Calculated properties

Formula  Symmetry  Functional  Remark  E_f [eV atom⁻¹]  experiment
Nb3Co3Cu4  P3m1, #156  PBEsol  -  0.26  -
BaLaPSe  R3m, #160  HSE06  -  -1.95  -
TiNb3CrN5  Imm2  SevenNet-l3i5 (machine-learned potential)  -  -0.95  -
AuNCO  R-3, #148  r2SCAN+D3(BJ)  -  0.42  -
Nd3FeAlS7  P63, #173  PBE  -  -1.86  -
Co5Ru4  I4/mmm, #139  r2SCAN  -  0.19  -
CaTiIrAl  P4/nmm, #129  r2SCAN  -  -0.39  -
Zr4RhCo3  P4/mmm, #123  MACE-MPA-0 (machine-learned potential)  -  -0.40  -
Pt2Cu4Al  C2/m  TM  doubtful: it includes the strain energy of another functional's geometry  -0.28  -
SrIn6Zn4  P-6m2  HSE06  -  -0.09  -
SnSe2  P63/mmc, #194  r2SCAN+rVV10  -  -0.18  SnSe2 (P-3m1): formation enthalpy -0.432 eV/atom (298 K)
Cu4Ag3In3Sn2  R3m, #160  PBEsol  -  0.07  -